Calculated properties

According to DFT (r2SCAN), an In atom (bonded to 5 O; to 6 O without the defect; 3.68 Å from the defect) at an O vacancy holding one H (charge -1; as H on metal; the missing O was bonded to 2 In and 2 Zn; nearest metals Zn at 1.9 Å, In at 2.0 Å, In at 2.5 Å, Zn at 2.8 Å and In at 3.5 Å) in InGaZnO₄ quenched into the amorphous state at 270 K ps⁻¹ (remark: not checked against measurements; a learned potential made the glass; metals trap two of the electrons, and in HSE06 such forms are almost never as stable as charge +1; includes a lasting rearrangement of the glass; without the cell's charged background, about 0.2 eV higher per unit of positive charge; with the core hole its sign may differ) has an initial-state In 1s binding-energy shift (relative to its element's mean in the defect-free film) of 0.44 eV and an initial-state In 1s binding-energy shift (relative to the same atom without the defect) of -0.05 eV.

At the CCSD(T)//ωB97X-D3(BJ) level, dissociative electron ionisation of an isolated RuOF molecule into RuF⁺, atomic oxygen and 2 outgoing electrons (remark: not checked against measurements; some of this molecule's thresholds have a large triples correction; a ground state's spin is unsure) shows a thermochemical threshold energy at 0 K of 13.55 eV.

According to HISS, substitutional magnesium in c-silicon (net spin 1 μB at charge -1 and 0 μB at charge -2) (remark: from an extrapolated curve; such barriers missed their lab check, and real ones can be far lower) has a classical capture barrier from the configuration-coordinate curves (hole capture at charge -2) of 1.31 eV.

At the PBE0-D3(BJ)/SMD//B3LYP-D4 level, the aqueous cleavage of the In-O bond of In(OH)2(H2O)-OSn(OH)3 (a cluster model of an oxide of In, Ga, Zn or Sn, such as IGZO or ITO) by acid hydrolysis with H3O⁺ (3 further explicit waters, etchant at 1 mol/L, hydrolysis) (remark: this method missed its lab check; includes the metal's uptake of water; the metal may hold too few waters; forms with a further bridge, which can be much lower, were left out) shows a Gibbs energy of the reactant complex relative to the separated reactants (25 °C) of -100.7 kJ/mol, a Gibbs energy of the transition state relative to the separated reactants (In-O breaks, 25 °C) of -55.5 kJ/mol and a Gibbs energy of the product complex relative to the separated reactants (25 °C) of -68.7 kJ/mol.

At the r2SCAN+rVV10 level, the etch step (*O)3Sn(OH) + HF(g) + H2O(g) → (*O)3SnF + H2O(g) + H2O(g) (HF replacing OH, with H2O as the proton's relay; Sn in place of the reacting Si atom) on hydroxylated α-cristobalite SiO₂(101) (4.9 OH/nm², single silanols) (1.63 nm² cell) (remark: the saddle covers only a later part of the step; charges from the smooth valence density) shows a Bader charge of the reacting Sn atom at the transition state of 2.56 e and a Bader charge of the reacting F atom at the transition state of -0.71 e.

According to ωB97X-D3(BJ), the gas-phase ligand exchange Ni(CH2CHCH2)2 + AlCl3 → Ni(CH2CHCH2)Cl + Al(CH2CHCH2)Cl2 has a reaction entropy at 298 K and 1 bar of 50.2 J/(mol K) and a zero-point contribution to the reaction enthalpy of -2.2 kJ/mol.

According to harmonic transition-state theory on optB88-vdW//rev-vdW-DF2, the dissociation of adsorbed AlCl₃ into adsorbed AlCl₂ and Cl on Mo(111) (remark: the same calculation in rev-vdW-DF2 missed its lab check on barriers; it probably has a faster way to split) has a log10 of the forward rate constant in s⁻¹ (200 °C) of 9.2, a log10 of the forward rate constant in s⁻¹ (300 °C) of 9.8, a log10 of the forward rate constant in s⁻¹ (400 °C) of 10.2, a log10 of the backward rate constant in s⁻¹ (300 °C, per site at unit coverages) of 7.5 and a log10 of the reaction probability per collision from the gas (300 °C) of 0.0.

According to r2SCAN + Landauer transport, Al at the Σ11 (113) symmetric tilt boundary about [11̄0] in fcc Ir (substituting for Ir, 2.72 solute atoms per nm²) (remark: this method missed its lab check on pure metals' clean boundaries; may not be converged) has a specific resistance added to the clean boundary's of 0.193 fΩ m², a specific resistance of 0.477 fΩ m², a mean electron reflection probability of 49.3 % and a Landauer conductance per area of 1.033 ×10¹⁵ S/m².

At the rev-vdW-DF2 level, the reaction Co(CH3N(CH3)CH2CHN(CH3)CH3)Cl* → Co(CH3N(CH3)CH2CHN(CH3)CH3)* + Cl* on Co(0001) (remark: this method puts whole depositions too far uphill) shows a reaction energy (each species adsorbed separately) of -0.21 eV.

At the HSE06 (partly with r2SCAN force constants) + T-matrix and Boltzmann transport level, substitutional manganese on the silicon site in 3C-silicon carbide in F4̄3m, no. 216 (charge +1, 2 unpaired electrons, no free-carrier scattering, 1e20 defects/cm³, 300 K, relaxation-time approximation) (remark: the same calculation in r2SCAN missed its lab check on dopants that give free carriers; the defect's scattering is probably a little low; leaves out scattering by the defect's spin or reorientation; may not be converged in the phonon mesh; from a small supercell, whose images affect the defect strongly) shows a phonon frequency (below which 50% of the heat is carried) of 3.1 THz and a phonon mean free path (below which 50% of the heat is carried) of 1100 nm.

At the r2SCAN-D4/SMD//B3LYP-D4 with 12 explicit outer waters level, the aqueous half-reaction [MoO(H2O)5]²⁺ + e⁻ ⇌ [Mo(OH)2(H2O)4]⁺ (remark: the method's mean absolute error on like measurements is 0.30 V; a structure keeps a stray imaginary mode) shows a standard reduction potential vs SHE of 0.11 V.

At the r2SCAN+rVV10//rev-vdW-DF2 level, the reaction cyclo[CH2CH2CH2CH2CH2]* → cyclo[CH2CH2CH2CH2CH]* + H* on Al/Sc-terminated Al3Sc(111) (remark: the same calculation in rev-vdW-DF2 missed its lab check) shows an activation barrier from the adsorbed reactant of 1.17 eV and an energy of the transition state relative to the gas-phase reactant of 0.68 eV.